Calculated properties

GGA-PBEsol gives Tl substituting for Ga in InGaAs2 (space group R-3m) (1 in 7) a N(E) within ~0.4 eV of E_F of 0.506 states/eV per atom.
LDA predicts that a sheet of Sb2STe2 (space group R-3m) (1 layer) has an energy of cleavage of 0.28 J/m².